HSE06+D3(BJ) run on NbS₂ (niobium sulfide) [R3m] (remark: doubtful: it includes the strain energy of another functional's geometry) finished: E_f = -1.22 eV atom⁻¹ [experiment: NbS2 (phase not stated): formation enthalpy -356 kJ/mol (298.15 K)]